Calculations on an isolated sheet of WRe2S3Se3 (+2% biaxial strain in its plane) with r2SCAN (remark: doubtful) yield an E_vac − E_CBM of 4.31 eV.